DFT results

Crystal & Case & Theory & Ground-state QTAIM charge of Ru [e] & Bader charge on core-ionised Ru, counting the hole's positive charge [e] \\
\hline
Ru(0001)-(2×2) with 0.25 ML of O in hcp sites & surface Ru atom (bonded to 9 Ru, and to O and C of the adsorbate; 1.2 Å below the adsorbate-free surface's top heavy atom; one of 2 alike) beside intact adsorbed CoCp(CO)2, surface coverage 0.99 nm⁻² & r²SCAN on r²SCAN+rVV10 geometries & 0.19 & -0.12 \\
bare, unpassivated (110) RuAl & surface Ru atom (bonded to 6 Al and 4 Ru, and to N of the adsorbate; 0.1 Å above the adsorbate-free surface's top heavy atom; one of 2 alike) beside adsorbed atomic N, surface coverage 1.00 nm⁻² & r²SCAN on r²SCAN+rVV10 geometries & -1.01 & -1.00 \\